| compound | symmetry | case | method | result |
|---|---|---|---|---|
| Zn3TeS2 | No. 9 | - | AMSET without the carriers' screening of phonons (r2SCAN's bands fitted to HSE06's, with spin-orbit coupling) | μn at room temperature from AMSET 355 cm²/(V s); (S²σ)_max (n-type, T = 300 K, AMSET) 2.8 μW/(cm K²); S (AMSET, ne = 10¹⁹ cm⁻³, T = 300 K) -103 μV/K; maximum n-type thermoelectric figure of merit at room temperature for an assumed κL 0.08; second-best-axis μn at room temperature computed with AMSET 352 cm²/(V s); Fröhlich scattering rate for electrons in the pristine material at room temperature 27.6 per ps |
| ordered ZnGeAs0.5P1.5 | No. 5 | temperature: 300, carriers: electrons, doping: 19 | AMSET, without screening, in r2SCAN with spin-orbit coupling | μn at room temperature from AMSET 703 cm²/(V s); S (AMSET, ne = 10¹⁹ cm⁻³, T = 300 K) -306 μV/K |
| CaCd2P2 | P-3m1 | temperature: 300, carriers: electrons, doping: 19 | AMSET in r2SCAN | μn at room temperature from AMSET 343 cm²/(V s); S (AMSET, ne = 10¹⁹ cm⁻³, T = 300 K) -132 μV/K; (S²σ)_max (n-type, T = 300 K, AMSET) 10.8 μW/(cm K²) |
| In4Sb2S9 | No. 165 | - | AMSET without the carriers' screening of phonons (r2SCAN's bands fitted to HSE06's, with spin-orbit coupling) | μn at room temperature from AMSET 45 cm²/(V s); (S²σ)_max (n-type, T = 300 K, AMSET) 11.4 μW/(cm K²); S (AMSET, ne = 10¹⁹ cm⁻³, T = 300 K) -308 μV/K; maximum n-type thermoelectric figure of merit at room temperature for an assumed κL 0.27; second-best-axis μn at room temperature computed with AMSET 48 cm²/(V s); Fröhlich scattering rate for electrons in the pristine material at room temperature 71.9 per ps |
| ordered Hg0.2Cd0.8Se | No. 160 | - | AMSET without the carriers' screening of phonons (r2SCAN's bands fitted to HSE06's, with spin-orbit coupling) | μn at room temperature from AMSET 559 cm²/(V s); (S²σ)_max (n-type, T = 300 K, AMSET) 2.7 μW/(cm K²); S (AMSET, ne = 10¹⁹ cm⁻³, T = 300 K) -67 μV/K; maximum n-type thermoelectric figure of merit at room temperature for an assumed κL 0.07; second-best-axis μn at room temperature computed with AMSET 598 cm²/(V s); Fröhlich scattering rate for electrons in the pristine material at room temperature 31.8 per ps |
| CdGaSbS | No. 160 | temperature: 300, bands: hse06, carriers: electrons, doping: 18 | AMSET without the carriers' screening of phonons (r2SCAN's bands fitted to HSE06's, without spin-orbit coupling) | μn at room temperature from AMSET 817 cm²/(V s); second-best-axis μn at room temperature computed with AMSET 762 cm²/(V s); relative contribution of polar optical phonons to electron scattering in the pure crystal at room temperature 97 %; Fröhlich scattering rate for electrons in the pristine material at room temperature 15.3 per ps; AMSET electron mobility at room temperature for a carrier concentration of 10¹⁸ cm⁻³ 491 cm²/(V s); AMSET electrical conductivity at room temperature and an electron concentration of 10¹⁸ cm⁻³ 79 S/cm |
| chalcopyrite cadmium silicon arsenide | - | - | AMSET without the carriers' screening of phonons (r2SCAN's bands fitted to HSE06's, with spin-orbit coupling) | μn at room temperature from AMSET 2180 cm²/(V s); (S²σ)_max (n-type, T = 300 K, AMSET) 8.1 μW/(cm K²); S (AMSET, ne = 10¹⁹ cm⁻³, T = 300 K) -64 μV/K; maximum n-type thermoelectric figure of merit at room temperature for an assumed κL 0.21; second-best-axis μn at room temperature computed with AMSET 1953 cm²/(V s); Fröhlich scattering rate for electrons in the pristine material at room temperature 8.2 per ps |